Computed values

gas-phase dissociative ionization e⁻ + SiMe(OEt)2 → Si(OEt)2⁺ + CH3 + 2 e⁻
functional: B2GP-PLYP-D3(BJ)//ωB97X-D3(BJ)
remark: not checked against measurements
thermochemical threshold energy at 0 K: 9.90 eV